YHfNi2Al4 in Amm2, neutral Al-on-Hf antisite, 32-atom cell, from the pure elements; GAM (remark: doubtful: it includes the strain energy of another functional's geometry); defect formation energy 1.67 eV